compound & space group & case & functional & volume [Å³ per atom] \\
\hline
RbNa2CuO2 & Pnnm, #58 & - & LDA+U & 16.7 \\
In4GaP4As & I-4m2, #119 & - & PBEsol & 24.8 \\
LaSc2Ga3 & P4/mmm, #123 & +0.8% (001) biaxial strain & PBEsol & 20.6 \\
ZnNiSb & F-43m & - & MACE-MPA-0 (machine-learned potential) & 17.7 \\